| compound | space group | method | remark | bulk modulus [GPa] |
|---|---|---|---|---|
| Ni6InSb | P-6m2 | MACE-MPA-0 (machine-learned potential) | - | 159 |
| SrAg2Zn2 | #139 | HSE06 | doubtful: it relaxed to a cell whose proportions differ from the given one's by over 8% | 50 |
| Cd2HgZnSe4 | R3m | PBEsol | - | 54 |
| YLuCo2C2 | #69 | PBEsol | - | 155 |
| ScTiN | #187 | HSE12s | - | 144 |
| Sn4Ge2Si3C3 | Cm | PBEsol | - | 86 |
| In3Ga2AlAs6 | #115 | PBEsol | - | 61 |
| Ti2MoGa | P4/mmm | PET-OMat-S (machine-learned potential) | - | 135 |